When a neutral magnesium vacancy defect in CoMgGe in No. 129 (in the magnesium-rich limit) is calculated with r2SCAN meta-GGA, the unrelaxed formation energy is 1.61 eV and the change of net moment is 0.0 μB. When a neutral S vacancy in BaNiS2 in P4/nmm (site 2a at 0.75 0.25 0, S-rich) is calculated with r2SCAN meta-GGA, the unrelaxed formation energy is 2.23 eV and the change of net moment is 0.0 μB. When a neutral lithium vacancy defect in RhLi2F6 in No. 136 (in the lithium-rich limit) is calculated with r2SCAN meta-GGA, the unrelaxed formation energy is 6.17 eV and the change of net moment is 1 μB. We ran r2SCAN meta-GGA on a neutral O vacancy in LaCu3Ru4O12 in Im-3 (O-rich) and found that its unrelaxed formation energy is 3.95 eV and its change of net moment is 0.0 μB. When a neutral manganese vacancy defect in Mn2La2O3Se2 in No. 139 (in the manganese-rich limit) is calculated with r2SCAN meta-GGA, the unrelaxed formation energy is 2.57 eV. We ran r2SCAN meta-GGA on a neutral phosphorus vacancy defect in RhMnP in No. 189 (lattice site 1a (0 0 0), μ_P at the P-rich limit) and found that its unrelaxed formation energy is 2.32 eV and its change of net moment is 1 μB. When a neutral Mg vacancy in Ba2Mg3F10 in C2/m (site 4i at 0.32 0 0.98, Mg-rich) is calculated with r2SCAN meta-GGA, the unrelaxed formation energy is 13.90 eV and the change of net moment is 2 μB. We ran r2SCAN meta-GGA on a neutral hafnium vacancy defect in Hf2S in No. 194 (in the hafnium-rich limit) and found that its unrelaxed formation energy is 2.93 eV. When a neutral Mg vacancy in MgSO4 in Cmcm (Mg-rich) is calculated with r2SCAN meta-GGA, the unrelaxed formation energy is 10.93 eV and the change of net moment is 2 μB. We ran r²SCAN+rVV10 on a neutral Ag vacancy in Ag2GaAlTe4 in I-4 (site 2c at 0 0.5 0.25, Ag-rich) and found that its unrelaxed formation energy is 0.81 eV. We ran r2SCAN meta-GGA on a neutral sulfur vacancy defect in famatinite Cu3SbS4 (in the sulfur-rich limit) and found that its unrelaxed formation energy is 1.98 eV and its change of net moment is 0.0 μB. We ran r²SCAN+rVV10 on a neutral monovacancy in Bi-II (in the bismuth-rich limit) and found that its unrelaxed formation energy is 1.14 eV. We ran r2SCAN meta-GGA on a neutral Y vacancy in YPdGe in Imm2 (site 4d at 0 0.33 0.01, Y-rich) and found that its unrelaxed formation energy is 4.06 eV and its change of net moment is 0.0 μB. When a neutral rhodium vacancy defect in RhNb in No. 51 (Wyck. 2f, frac. coords [0.25, 0.5, 0.53], Rh-rich regime) is calculated with r2SCAN meta-GGA, the unrelaxed formation energy is 3.17 eV and the change of net moment is 0.0 μB. When a neutral Bi vacancy in La2Bi in I4/mmm (Bi-rich) is calculated with r²SCAN+rVV10, the unrelaxed formation energy is 4.36 eV and the change of net moment is -4.3 μB. We ran r²SCAN+rVV10 on a neutral phosphorus vacancy defect in PuH2P2O6 in No. 164 (in the phosphorus-rich limit) and found that its unrelaxed formation energy is 14.88 eV and its change of net moment is 1 μB.